DFT results

With hybrid DFT (HSE06), we obtain for Mg4ZrTi3O12 (P-1) (remark: doubtful: the cell and its end members may not have kept one structure) a ΔE_mix vs. Pnma MgTiO3 and Pnma MgZrO3 of 10.49 meV atom⁻¹.
With DFT (LDA), we obtain for Mg2ZrTiO6 (P2_1/c) (remark: doubtful: it includes the strain energy of another functional's geometry) a ΔE_mix vs. Pnma MgTiO3 and Pnma MgZrO3 of 13.96 meV atom⁻¹.